- Rb2OsO2F4 (C2/m): DFT (PBEsol) (remark: without LO-TO splitting) highest-frequency Γ mode without LO–TO splitting 934 cm⁻¹
- La2YScO6 (R3): DFT (PBEsol) calculated electronic band gap 4.04 eV
- CdInPSe (R3m): DFT (r2SCAN) c13 37.31 GPa, c33 107.7 GPa, c44 20.39 GPa, isotropic Poisson ratio (VRH) 0.321, polycrystalline longitudinal sound velocity 4.227 km/s, polycrystalline shear wave velocity 2.173 km/s
- La4Ni3PtBi4 (P-43m): DFT (r2SCAN) D_calc 9.431 g/cm3, average nearest-neighbor distance 2.923 Å, a 6.771 Å, average distance between Ni and its 8 nearest neighbours 2.920 Å, average distance between Pt and its 8 nearest neighbours 2.969 Å